Computed values

We ran PBEsol on Si: the Si(001) surface with 1 B, 1 P and 3 H added, and 1 Si removed, structure 74953f and found that its total energy change from the initial state is -0.08 eV.